{"formula": "GaN", "case": "substitutional Re impurity at the Ga site (Re_Ga), charge +2, spin 1, about C3v symmetry, nucleus: Ga with 4 N at 1.92 to 2.04 Å, 3.21 Å from the atom with the most spin, mean of 3 alike", "xc": "PBEsol on HSE06 geometries", "remark": "the isotropic part lacks core polarization", "⁶⁹Ga isotropic hyperfine coupling [MHz]": 56.4, "axial hyperfine coupling constant b of ⁶⁹Ga (with A∥ = a + 2b) [MHz]": 3.94}